Calculated properties

At the r²SCAN+rVV10 level, the (001) surface of Bi3SeS3 (space group P21/m) (ending in SeS over 2 Bi) shows a surface energy per unit area of 0.36 J/m^2. According to r2SCAN meta-GGA, the (110) facet of Cu₂Lu₂O₅ (space group Pna2₁, orthorhombic) (outermost layer CuO, subsurface half a plane of Lu, O and Lu) has a surface energy per unit area of 1.21 J/m^2. According to r2SCAN meta-GGA, the (132) surface of Cu2IrO5 (space group C2/c) (ending in Cu0.5O (out of Cu2IrO5) over Cu1.5IrO4 (out of Cu2IrO5) and Cu2IrO5) has a surface energy per unit area of 1.27 J/m^2. At the r2SCAN meta-GGA level, the (110) surface of Pd21Ge8 (space group I41/a) (ending in Pd over Ge) shows a surface energy per unit area of 1.53 J/m^2. At the r²SCAN+rVV10 level, the (001) facet of ThSiTe (space group I4/mmm, tetragonal) (outermost layer Te, subsurface Th) shows a surface energy per unit area of 0.38 J/m^2. At the r2SCAN meta-GGA level, the (011) surface of NiIr2 (space group Immm) (ending in half a plane of Ni over Ir) shows a surface energy per unit area of 2.76 J/m^2. At the r²SCAN+rVV10 level, the (001) facet of CuC₄N₂H₄Cl₂ (space group C2/m, monoclinic) (outermost layer Cl, subsurface 2 H) shows a surface energy per unit area of 0.26 J/m^2. At the r2SCAN meta-GGA level, the (10-2) surface of Hf(SeO3)2 (space group P21/c) (ending in half a plane of HfSe2 over O) shows a surface energy per unit area of 0.62 J/m^2.